Calculated properties

1. MeSH adsorbed on dried amorphous SiO2, with strained, exposed Si and 1.4 free OH per nm², coverage 0.69 per nm², intact: r²SCAN+rVV10 (remark: this method missed its lab check; one small patch, and a learned potential made the glass; the surface is metastable, as it has a lower form) adsorbate binding energy Eb (more negative = stronger binding) -0.98 eV
2. acetic acid adsorbed on Si(100)-(2×1), with one NH2 and one H on each dimer, and every NH2 on the same side of the row, molecular adsorption, coverage 0.85 nm⁻²: RPBE-D3//r²SCAN+rVV10 (remark: not checked against measurements; at best metastable, as a reacted form is lower in r2SCAN+rVV10) adsorbate binding energy Eb (more negative = stronger binding) -0.66 eV
3. SiH3(NiPr2) adsorbed on the (0001) face of β-Si3N4 carrying 6.0 × 10¹⁴ cm⁻² NH2 and 6.0 × 10¹⁴ cm⁻² NH, molecular adsorption, coverage 0.67 nm⁻²: r²SCAN+rVV10 (remark: not checked against measurements) adsorbate binding energy Eb (more negative = stronger binding) -0.54 eV
4. atomic N adsorbed on fluorinated rutile TiO2(110), with 5.2 terminal F and 5.2 bridging F per nm², coverage of 0.87 × 10¹⁴ cm⁻²: HSE06-D3//r²SCAN+rVV10 (remark: not checked against measurements; depends on the slab's thickness; the surface is metastable, as it has a lower form) adsorbate binding energy Eb (more negative = stronger binding) -0.38 eV, ΔE_ads relative to ½ N2(g) 4.53 eV